When a near-interface V_N in a pseudomorphic Al₀.₂₅Ga₀.₇₅N/GaN(0001) heterostructure (1.6 Å into the Al0.25Ga0.75N from interface 2, the N face, (000-1), of GaN against Al0.25Ga0.75N, at a site bonded to 1 Al + 3 Ga) is calculated with DFT-HSE06 (remark: one site in one model; this method missed its lab check), the isotropic Ga-69 hyperfine coupling of the atom with the most spin (charge state +2) is 81.5 MHz.

We ran DFT-HSE06 on an O vacancy near the interface of amorphous Al2O3 on β-Ga2O3(-201) (3.1 Å into the β-Ga2O3 from interface 2, at a site bonded to 3 Ga) (remark: one site in one model; this method missed its lab check) and found that its isotropic Ga-69 hyperfine coupling of the atom with the most spin (charge state +1) is 2564.9 MHz.

When oxygen vacancy near the a-Al₂O₃/a-InGaZnO₄ interface (d = 0.7 Å from interface 2 into a-InGaZnO₄, first shell 1 Al / 1 Ga / 1 In) is calculated with DFT-HSE06 (remark: one site in one model; this method missed its lab check), the isotropic Ga-69 hyperfine coupling of the atom with the most spin (charge state +1) is 2839.8 MHz.

When a near-interface V_N in a pseudomorphic Al₀.₅Ga₀.₅N/GaN(0001) heterostructure (depth 6.2 Å in GaN, interface 2 = N-polar (0001̄) GaN meeting Al₀.₅Ga₀.₅N, 4 Ga nearest neighbours) is calculated with DFT-HSE06 (remark: one site in one model; this method missed its lab check), the isotropic Ga-69 hyperfine coupling of the atom with the most spin (charge state +2) is 71.8 MHz.

We ran DFT-HSE06 on an unsaturated bond on a Ga atom bonded to three As atoms, close to the interface of HfO₂ on GaAs(110) (0.9 Å into the GaAs from interface 1, its upper (110) face against HfO₂) (remark: one site in one model; this method missed its lab check) and found that its isotropic Ga-69 hyperfine coupling of the atom with the most spin (charge state 0) is 2035.5 MHz.